Computed values

With PET-OMAD-S (machine-learned potential), we obtain for SrSiAs2 in I-42d a mean atomic volume of 25 Å^3/atom.

Calculations on CoSi in Pnma with r2SCAN yield a mean atomic volume of 11 Å^3/atom.

With PET-MAD-S 1.6 (machine-learned potential), we obtain for TaNbMoP3 in Amm2 a mean atomic volume of 15 Å^3/atom.

With PBEsol, we obtain for Ruddlesden-Popper Sr2HfO4 in I4/mmm a mean atomic volume of 15 Å^3/atom.

With SevenNet-0 (machine-learned potential), we obtain for BaCa2Au2 in I4/mmm a mean atomic volume of 33 Å^3/atom.

Calculations on IrIn3 in Pnma with r2SCAN+D3(BJ)-ATM yield a mean atomic volume of 21 Å^3/atom.

Calculations on Ru3Pd4 in C2/m with PET-MAD-S 1.6 (machine-learned potential) yield a mean atomic volume of 14 Å^3/atom.

Calculations on CaSn2O3 in Pnma with r2SCAN+D3(BJ) yield a mean atomic volume of 18 Å^3/atom.

With PBEsol, we obtain for Pb2CdSnTe4 in P4mm a mean atomic volume of 31 Å^3/atom.

With PBEsol, we obtain for RbNaZnS2 in C2/c a mean atomic volume of 25 Å^3/atom.

With PBEsol, we obtain for BaMgAg in Pnma a mean atomic volume of 29 Å^3/atom.

Calculations on Al3In3P2As3Sb in Pmm2 with PBEsol yield a mean atomic volume of 25 Å^3/atom.